{"compound": "orthorhombic Sr₂Ca₂SiGe(100)", "space_group": "Pmn2₁", "system": "7.4 Å film", "method": "PBE", "IP [eV]": 2.1}